MgCu2In (P63/mmc), neutral Mg-on-Cu antisite, 32-atom cell, from the pure elements by PET-OMat-S (machine-learned potential) => defect formation energy 0.35 eV
Sr<sub>2</sub>CuO<sub>2</sub>At (R-3m, No. 166), neutral copper on the astatine site (Cu<sub>At</sub>), 42-atom cell, chemical potentials of the pure elements by r2SCAN => defect formation energy 4.33 eV
barium iron tantalate (Ba<sub>2</sub>FeTaO<sub>6</sub>) (P4/mmm, No. 123), neutral iron on the barium site (Fe<sub>Ba</sub>), 30-atom cell, chemical potentials of the pure elements by HSE06 (remark: not the ground state; doubtful: it includes the strain energy of another functional's geometry) => defect formation energy 4.01 eV
NbRu<sub>5</sub>NiAl<sub>5</sub> (I-4m2, No. 119), neutral aluminum vacancy (V<sub>Al</sub>) (site 2 of 3), 24-atom cell, chemical potentials of the pure elements by HSE06 (remark: doubtful: it includes the strain energy of another functional's geometry) => defect formation energy 4.80 eV
tetragonal platinum(II) sulfide, neutral platinum vacancy (V<sub>Pt</sub>), in-plane strain: +1.5% biaxial, plane: (001), cell size: 32 atoms, μ_Pt at the Pt-rich limit by PBEsol => defect formation energy 2.28 eV
ZrIrCo<sub>4</sub> (F-43m, No. 216), neutral iridium vacancy (V<sub>Ir</sub>), 24-atom cell, chemical potentials of the pure elements by TM => defect formation energy 3.13 eV
Ba<sub>2</sub>F<sub>2</sub>BrI (P4mm, No. 99), neutral interstitial fluorine (F<sub>i</sub>), 24-atom cell, chemical potentials of the pure elements by r2SCAN => defect formation energy -1.15 eV
TaNi6Zn (P-6m2), neutral Zn-on-Ni antisite (site 1 of 2), 24-atom cell, from the pure elements by r²SCAN+rVV10 => defect formation energy 0.10 eV
ZrPt<sub>6</sub>Ag (P4/mmm, No. 123), neutral platinum on the silver site (Pt<sub>Ag</sub>), 32-atom cell, chemical potentials of the pure elements by MS2 (remark: doubtful: it includes the strain energy of another functional's geometry) => defect formation energy 0.04 eV
MoSi<sub>5</sub>C<sub>6</sub> (P3m1, No. 156), neutral silicon vacancy (V<sub>Si</sub>) (site 1 of 5), 48-atom cell, chemical potentials of the pure elements by SCAN+rVV10 (remark: doubtful: it includes the strain energy of another functional's geometry) => defect formation energy 6.96 eV
VPd<sub>14</sub>Ga (P4/mmm, No. 123), neutral palladium vacancy (Vac<sub>Pd</sub>) (site 2 of 5), 32-atom cell, chemical potentials of the pure elements by r2SCAN => defect formation energy 1.09 eV
Y<sub>6</sub>C<sub>2</sub>N (C2/m, No. 12), neutral yttrium vacancy (V<sub>Y</sub>) (next to 3 C), 36-atom cell, chemical potentials of the pure elements by HSE06 (remark: doubtful: it includes the strain energy of another functional's geometry) => defect formation energy 3.79 eV